Cd7S2Se2Te3 in C2/m by optB88-vdW → volume per atom 25.5 Å3/atom